| Crystal | Theory | Result |
|---|---|---|
| Pd on Rh(100), at 410 K and 0.2 ML/s | VASP (PBE) | on-terrace diffusion activation energy Ea 0.694 eV; step-edge descent barrier 0.729 eV; base-10 logarithm of the areal density of islands in cm⁻² 12.59; uncovered seed fraction at 1 ML 19.8 %; share of atoms swapped into the seed layer 0.0 % |
| Pd on Pd(100) at +2% strain, at 450 K and 0.1 ML/s | VASP (PBE) | on-terrace diffusion activation energy Ea 0.761 eV; base-10 logarithm of the areal density of islands in cm⁻² 12.50; uncovered seed fraction at 1 ML 27.9 %; share of atoms swapped into the seed layer 0.0 % |
| Cu/Rh(100) system at a growth temperature of 400 K and a deposition flux of 0.03 monolayers/s | VASP (PBE) | on-terrace diffusion activation energy Ea 0.561 eV; base-10 logarithm of the areal density of islands in cm⁻² 11.96; uncovered seed fraction at 1 ML 8.87 %; share of atoms swapped into the seed layer 0.0 % |
| Ag on Ag(100) at +2% strain, at 270 K and 0.5 ML/s | VASP (PBE) | on-terrace diffusion activation energy Ea 0.470 eV; step-edge descent barrier 0.600 eV; base-10 logarithm of the areal density of islands in cm⁻² 12.78; uncovered seed fraction at 1 ML 30.0 %; share of atoms swapped into the seed layer 0.0 % |
| Au on the Pd(100) seed (+2% strain, 0.2 ML/s deposition at 360 K) | PBE | on-terrace diffusion activation energy Ea 0.633 eV; step-edge descent barrier 0.529 eV |
| aluminum deposited at 0.5 monolayers per second on the (100) face of aluminum at 280 K | PBE | on-terrace diffusion activation energy Ea 0.429 eV; step-edge descent barrier 0.416 eV |
| Rh on Rh(100), at 630 K and 0.5 ML/s | PBE | on-terrace diffusion activation energy Ea 0.912 eV; step-edge descent barrier 1.21 eV |
| Ag/Pd(100) system at a growth temperature of 390 K and a deposition flux of 100 monolayers/s | VASP (PBE) | on-terrace diffusion activation energy Ea 0.474 eV; step-edge descent barrier 0.469 eV; base-10 logarithm of the areal density of islands in cm⁻² 12.81; uncovered seed fraction at 1 ML 17.2 %; share of atoms swapped into the seed layer 0.0 % |